Calculated properties

transition-state theory on optB88-vdW//r²SCAN+rVV10 run on amorphous HfO2 with 6.7 × 10¹⁴ F atoms/cm², tricarbonyl(trimethylenemethane)ruthenium adsorbed on a full inhibitor layer of aniline (bound by aniline → aniline*; 3.3 per nm²), in-plane cell area 1.19 nm², pressure of the gas 10 Pa (remark: not checked against measurements; one patch of a glass that a learned potential made; the slab has a lower form; with estimated vibrations) finished: log10 of the equilibrium fractional coverage by the intact molecule at 250 °C, ignoring reactions = -7.0
transition-state theory on optB88-vdW//r²SCAN+rVV10 run on Ru(0001), with a quarter layer of O in hcp hollows (2×2), reaction [C4H9S]* + HfCl4 → Cl* + [C4H9S]HfCl3 at a full inhibitor layer of butanethiol (bound by BuSH → C4H9S* + ½ H2; 5.7 per nm²), 1.76 nm² cell, gas at 10 Pa (remark: not checked against measurements; from a constrained structure, not a true saddle; the top may be a constrained point on the way into the layer; with estimated vibrations) finished: Arrhenius activation energy referenced to the adsorbed state at 250 °C = 2.74 eV, log10 of the surface reaction rate constant relative to the adsorbed state, k in s⁻¹, T = 250 °C = -14.3, base-10 logarithm of the reactive sticking coefficient, 250 °C = -27.5
optB88-vdW//r²SCAN+rVV10 run on clean (100)-oriented TiN surface, reaction Ru(EtCp)(NC4H4) → C11H12NRu* + H* (by C-H scission, on the surface's metal atoms; Ru(EtCp)(NC4H4) = (ethylcyclopentadienyl)(pyrrolyl)ruthenium) at a full inhibitor layer of aniline (bound by aniline → C6H6N* + ½ H2; 4.5 per nm²), less one molecule per cell,, 1.78 nm² supercell (remark: not checked against measurements; other bonds change too) finished: ΔE_r for forming the adsorbed products from the non-interacting reactants = 0.02 eV
transition-state theory on r²SCAN+rVV10 run on bare W(110), (cyclopentadienyl)trimethoxohafnium adsorbed on a full inhibitor layer of butanethiol (bound by BuSH → C4H9S* + ½ H2; 6.1 per nm²), 1.48 nm² cell, gas at 10 Pa (remark: not checked against measurements; with estimated vibrations) finished: log10 of the equilibrium fractional coverage by the intact molecule at 250 °C, ignoring reactions = -11.0
transition-state theory on r²SCAN+rVV10 run on amorphous SiO2 surface bearing 4.1 OH groups per nm², reaction O-H* + RuCpEt(CO)2 → O-RuEt(CO)2* + CpH (RuCpEt(CO)2 = dicarbonyl(cyclopentadienyl)(ethyl)ruthenium) at a full inhibitor layer of acetic acid (bound by AcOH + OH* → C2H3O2* + H2O; 3.4 per nm²), in-plane cell area 1.45 nm², pressure of the gas 10 Pa (remark: not checked against measurements; one patch of a glass that a learned potential made; the slab has a lower form; with estimated vibrations) finished: lg(r_net / s⁻¹) per site, competing pathways excluded, T = 150 °C = -21.5, lg(r_net / s⁻¹) per site, competing pathways excluded, T = 250 °C = -17.8, lg(r_net / s⁻¹) per site, competing pathways excluded, T = 350 °C = -15.2
transition-state theory on r²SCAN+rVV10 run on clean Cu(111), tetrakis(dimethylamido)hafnium adsorbed on a full inhibitor layer of butyltrihydroxysilane (bound by Si(nBu)(OH)3 → SiC4H11O3* + ½ H2; 5.4 per nm²), less one molecule per cell,, 1.48 nm² supercell (remark: not checked against measurements; the reference layer relaxed to a lower form; with estimated vibrations) finished: log10 of the rate constant for non-dissociative desorption in s⁻¹ at 150 °C = 12.8